Calculations on CsScO2 (#11) with r2SCAN+rVV10 yield a formation energy of -2.91 eV per atom.
Calculations on alpha-Co2Si with DFT-r2SCAN yield a bulk modulus of 235 GPa.